Within LDA on r2SCAN geometries, slip by 1/3[1-100] on (0001) in SiC (P63mc) (6H polytype, in the glide set, with 10×10²⁰ free holes per cm³) (remark: not checked against measurements) is found to have a γ_usf with in-plane atomic positions held fixed and relaxation along the plane normal of 2556 mJ/m² and a γ-surface energy at the full slip vector, atoms relaxed only perpendicular to the slip plane of 2.2 mJ/m².